Calculated properties

compound & space group & system & functional & ionization potential (IP) [eV] \\
\hline
monoclinic InGa$_{3}$Al$_{2}$As$_{6}$ (indium gallium aluminum arsenide) & C2 & (100) surface plane, film thickness 6.1 Å & r2SCAN+D3(BJ)-ATM & 5.4 \\
monoclinic UCrO$_{4}$ (uranium chromium oxide) & P2$_{1}$/c & (001) surface plane, film thickness 10.7 Å & hybrid DFT (HSE06) & 5.6 \\